interstitial H near the interface of Al2O3 on cation-terminated In0.5Ga0.5As(001), 5.1 Å into the amorphous Al2O3 from interface 1, the upper cation-terminated (001) face of In0.5Ga0.5As against Al2O3, bonded to 1 O at charge +1, bonded to 2 Al at charge -1 by TASK (remark: one site in one model; shallow levels aren't counted; includes a wider rearrangement of the stack) => q (E$_{VBM}$ ≤ E$_F$ ≤ E$_{CBM}$, In$_{0.5}$Ga$_{0.5}$As) 1 e